Computed values

LiLaCuGe2 (I-4m2), (112) surface | r²SCAN | r2SCAN molecular adsorption energy of NH3: -0.87 eV
LaMnSi (P4/nmm), (001) facet | r²SCAN | r2SCAN molecular adsorption energy of NH3: -0.70 eV
Mg17TlAl11 (Cm), (110) surface | r²SCAN | r2SCAN molecular adsorption energy of NH3: -0.93 eV
LuCoGa (Pnma), (101) facet | r²SCAN | r2SCAN molecular adsorption energy of NH3: -1.12 eV